an intermediate of the gas-phase ligand exchange Ti(CH3)2Br2 + Al(CH3)3 → Ti(CH3)3Br + Al(CH3)2Br, singlet, with both the old and the new bonds; ωB97X-D3(BJ); Al-Br bond distance (bond that forms during the reaction) 2.43 Å; Mayer bond order (MBO) of the Al–Br bond created during the reaction 0.58